Calculated properties

Calculations on Co3Fe3Si2 (space group Pn-3m, #224) with DFT (r2SCAN) yield a volume per atom of 11 A^3/atom.
Calculations on MoTaTiO6 (space group P-31m, #162) with r²SCAN+U yield a volume per atom of 11 A^3/atom.